orthorhombic Ga<sub>6</sub>InMg<sub>6</sub> (#71); r2SCAN meta-GGA; interband ε2 (3 eV): 7.7; interband ε2 (5 eV): 1.6
tetragonal AlCu<sub>4</sub>Y<sub>2</sub>Ge<sub>3</sub> (#115); r2SCAN meta-GGA; reflectance (450 nm): 50 %; reflectance (550 nm): 51 %; reflectance (633 nm): 49 %; reflectance (650 nm): 49 %